Formula, Symmetry, Method, Remark, Result
AlSc, Pm3̄m, RPBE on rescaled r2SCAN geometries, not checked against measurements, bulk ballistic conductance per area at 300 K (along [1-10]) 0.388 ×10¹⁵ S/m²
Al2Sc, Fd-3m, RPBE on rescaled r2SCAN geometries, not checked against measurements, bulk ballistic conductance per area at 300 K (along [1-21]) 0.536 ×10¹⁵ S/m²